crystal  symmetry  case  functional  remark  result
gaseous Ti(NMe2)3  -  name: tris(dimethylamido)titanium  ωB97M-V//ωB97X-D3(BJ)  -  titanium 3d content of the orbital vacated by vertical electron removal 78 %; titanium 4s content of the orbital vacated by vertical electron removal 16 %; rms radius of the orbital vacated by ionization without geometry relaxation 1.3 angstrom
reaction MoCp(CO)2(NO)* → Mo(CO)2(NO)* + (Cp)* on Mo(321)  -  -  harmonic transition-state theory on RPBE//rev-vdW-DF2  it probably has a faster way to split; only an estimate, as no saddle converged; further bonds break past the saddle  log10(k<sub>1</sub>/s⁻¹), forward step, T = 200 °C 1.3; log10(k<sub>1</sub>/s⁻¹), forward step, T = 300 °C 3.6; log10(k<sub>1</sub>/s⁻¹), forward step, T = 400 °C 5.3; log10 of the site-normalized backward rate constant in s⁻¹ at unit coverages, 300 °C -4.9; log₁₀ of the surface reaction probability per collision from the gas phase at 300 °C 0.0
a Si dangling bond (backed by three Si) near the interface of Al2O3 on Si(001)  -  0.9 Å into the Si from interface 1, the upper (001) face of Si against Al2O3  TASK  one site in one model; the same calculation in HSE06 failed its lab check  U_eff = E(q+1) + E(q−1) − 2E(q) at q = 0 0.62 eV
HfZrO4  Pc  interstitial O, polar orthorhombic phase, Hf and Zr in alternate (001) planes, charge +1, spin 1/2, about C1 symmetry, nucleus: O with 1 O at 1.31 Å, 1 Hf at 2.14 Å and 1 Zr at 2.21 Å, part of the defect and with the most spin  DD-PBE0 on HSE06 geometries  this charge is never the stable one  a<sub>iso</sub>(¹⁷O) -38.9 MHz; axial component of the ¹⁷O hyperfine tensor, (A∥ − A<sub>iso</sub>)/2 -87.6 MHz; net unpaired spin inside the atomic Voronoi polyhedron 0.482 electrons
amorphous indium-gallium oxide (1:1 In:Ga)  -  In atom (with a share of the trapped electrons; neighbours O at 2.15, 2.19, 2.20, 2.20 and 2.50 Å; nearest metal In at 2.78 Å; 3.6 Å from the defect) at interstitial H (charge -1; as a hydroxyl; nearest metals Ga at 2.5 Å, In at 2.7 Å, Ga at 2.8 Å, In at 3.1 Å and Ga at 3.3 Å)  LAK on r²SCAN geometries  such values missed their lab check, which had only other elements; a learned potential made the glass; it may ionize in a larger cell; metals trap two of the electrons, and in HSE06 such forms are almost never as stable as charge +1; includes a lasting rearrangement of the glass  C_Q (e²qQ/h) of ¹¹⁵In 226 MHz; η (EFG) 0.79
CH3 adsorbed on Ru(0001) precovered with 1.3 PhEt per nm²  -  1.59 nm² cell, PhEt: ethylbenzene  rev-vdW-DF2  -  net adsorbate charge (Bader partitioning of the electron density) -0.33 e; adsorption-induced work function shift Δφ -0.14 eV; highest unscaled harmonic adsorbate frequency ω<sub>max</sub> 2779 cm⁻¹
third transition state in the aqueous cleavage of the Si-Si bond of SiH2F-SiH3 (a cluster model of silicon) by water  -  3 further explicit waters, in pure water, associative path; at this point: 3 H transfers  ωB97M-V/SMD//B3LYP-D4  -  IAO partial charge of the central Si 1.42 e; intrinsic atomic orbital (IAO) charge of the departing silicon -0.10 e
clean Cu(111)  -  reaction [C5H7N2]* + Ru(tmm)(CO)3 → [C5H7N2]Ru(tmm)(CO)2* + CO (Ru(tmm)(CO)3 = tricarbonyl(trimethylenemethane)ruthenium) at a full inhibitor layer of 1,3-dimethylimidazol-2-ylidene (bound by IMe → C5H7N2* + ½ H2; 3.4 per nm²), 1.48 nm² surface unit cell, gas-phase pressure of 10 Pa  transition-state theory on optB88-vdW//r²SCAN+rVV10  not checked against measurements; from a constrained structure, not a true saddle; with estimated vibrations  log10 of the forward rate constant from the adsorbed state (s⁻¹) at 250 °C -26.0
amorphous InGaZnO<sub>4</sub> generated with a cooling rate of 270 K/ps  -  O atom (neighbours Zn at 1.87 Å (which has 4 O), Zn at 1.94 Å (5 O), Zn at 2.01 Å (5 O), Ga at 2.06 Å (4 O); 3.72 Å from the defect) at interstitial H (charge -1; as H on metal; nearest metals Ga at 1.7 Å, In at 2.3 Å, Ga at 2.5 Å, Ga at 2.6 Å and Zn at 3.1 Å)  HSE06 ΔSCF on r²SCAN geometries  not checked against measurements; a learned potential made the glass; usually not the lowest form at this charge; without the cell's charged background, about 0.2 eV higher per unit of positive charge  O 1s BE shift vs. mean O BE of the defect-free film -0.16 eV
monoclinic hafnium(IV) oxide  -  Au<sub>Hf</sub>, total spin moment of 1 μB in the -2 charge state and 0 μB in the -3 charge state  HISS + one-dimensional multiphonon theory with HSE06 coupling  it has rearranged away from the named sites; the carrier changes its orbital on the way; one vibration describes it poorly; such values missed their lab check badly, and real capture can be far faster  electron capture cross section by direct multiphonon emission at room temperature for the defect in charge state -2 5.9e-22 cm²
amorphous HfO<sub>2</sub> on an amorphous SiO<sub>2</sub> substrate  -  Si atom (bonded to 3 O at 1.54 to 1.56 Å; 2.2 Å from the defect's centre; 3.6 Å into the amorphous SiO2 from the interface) at an O vacancy (charge +2; 3.1 Å into the amorphous SiO2 from the interface) in a stack  hybrid DFT (HSE06)  one small model of the interface; includes a wider rearrangement of the stack  net charge on Si from ground-state IAO population analysis 1.94 e
gaseous Mo(CO)2(N2)  -  name: dicarbonyl(dinitrogen)molybdenum  ωB97M-V//ωB97X-D3(BJ)  -  molybdenum 4d content of the orbital vacated by vertical electron removal 75 %; nitrogen 2p content of the orbital vacated by vertical electron removal 10 %; oxygen 2p content of the orbital vacated by vertical electron removal 9 %; carbon 2p content of the orbital vacated by vertical electron removal 5 %; rms radius of the orbital vacated by ionization without geometry relaxation 1.7 angstrom
amorphous indium-gallium oxide (3:1 In:Ga)  -  In atom (bonded to 6 O; 3.21 Å from the defect) at interstitial H (charge -1; as a hydroxyl; nearest metals Ga at 2.5 Å, Ga at 2.5 Å, In at 2.5 Å, In at 2.6 Å and In at 2.7 Å)  LAK on r²SCAN geometries  such values missed their lab check, which had only other elements; a learned potential made the glass; metals trap two of the electrons, and in HSE06 such forms are almost never as stable as charge +1  C_Q (e²qQ/h) of ¹¹⁵In 231 MHz
uncovered W(110) vs. NH<sub>2</sub>/NH-terminated amorphous Si<sub>3</sub>N<sub>4</sub> (4.3 and 4.3 per nm² respectively)  -  initial uptake of bis(cyclopentadienyl)dimethylhafnium after the inhibitor acetylacetone (enol) (100 Pa; a full layer wherever it stays), precursor gas at 10 Pa  transition-state theory on optB88-vdW//r²SCAN+rVV10 (no better than guessing on published processes)  r2SCAN+rVV10 missed its lab check on sticking probabilities; first steps on ideal surfaces, not a film's selectivity; one patch of a glass that a learned potential made; the limits are for a further step that takes 1 s or no time; the slab has a lower form; this approach missed its lab check on selectivity; uptake on W(110) is rough  lower limit of log_10[R<sub>uptake</sub>(W(110))/R<sub>uptake</sub>(Si<sub>3</sub>N<sub>4</sub>)] at 150 °C 34.1; lower limit of log_10[R<sub>uptake</sub>(W(110))/R<sub>uptake</sub>(Si<sub>3</sub>N<sub>4</sub>)] at 250 °C 27.4; lower limit of log_10[R<sub>uptake</sub>(W(110))/R<sub>uptake</sub>(Si<sub>3</sub>N<sub>4</sub>)] at 350 °C 22.6; upper bound on log10 of the uptake-rate ratio, W(110) to Si<sub>3</sub>N<sub>4</sub>, at 150 °C 68.6; upper bound on log10 of the uptake-rate ratio, W(110) to Si<sub>3</sub>N<sub>4</sub>, at 250 °C 55.3; upper bound on log10 of the uptake-rate ratio, W(110) to Si<sub>3</sub>N<sub>4</sub>, at 350 °C 46.0
gas-phase dissociation (SiMe2OMe)2O → CH3OSi(CH3)OSi(CH3)2OCH3 + CH3  -  parent molecule: 1,3-dimethoxytetramethyldisiloxane  PBE0-D3(BJ)//ωB97X-D3(BJ)  not checked against measurements  bond dissociation energy at 0 K 3.91 eV
gas-phase reaction [Ag(OEt)]2 → 2 Ag(OEt)  -  -  r²SCAN-D4//PBE0-D3(BJ)  not checked against measurements  dissociation enthalpy ΔH at 298 K 170.3 kJ mol⁻¹